2H-elemental silver (-0.5% uniaxial strain parallel to [0001]) was studied in EAM (force field), where its lowest optical-branch frequency at the BZ center (negative for an imaginary mode) equals 65.79 cm⁻¹.